PdZn3Al12 (space group P4/mmm) by DFT (r2SCAN) -> Pd 4d PDOS at E_F (states/eV/Pd atom) 0.22, Zn 3d PDOS at E_F (states/eV/Zn atom) 0.018, Al 3p PDOS at E_F (states/eV/Al atom) 0.24
NbInBi2O7 (space group Imma, no. 74) by DFT (r2SCAN) -> n-type DOS effective mass 0.63 m_0, N_c at room temperature 1.3e+19 cm^-3, CB1–CB2 separation 0.25 eV, hole effective mass m_p* 2.8 m_0, m_h* (DOS) 3.8 m_0, hole effective density of states (Nv) at room temperature 1.8e+20 cm^-3